First-principles data

- V5MnO12 (C2, monoclinic): HSE06, on the structure from r²SCAN+U electronic part of the relative permittivity (ε_el) 7.94
- Ti5Cr4GeO18 (P1, triclinic): HSEsol electronic part of the relative permittivity (ε_el) 5.27, min ω_opt(Γ) 145 cm^-1, top of the phonon spectrum at Γ with the LO–TO correction applied 881 cm^-1, zero-frequency birefringence 2.05, ω_min of the polar optical modes 149 cm^-1